CsBa7Ir12O36(O2) (P1)
functional: DFT-r2SCAN
remark: the magnetic order is undecided
total magnetic moment per atom: 0.00 μB per atom

Sb2O3 (Fd-3m)
functional: r²SCAN+rVV10
total magnetic moment per atom: 0.00 μB per atom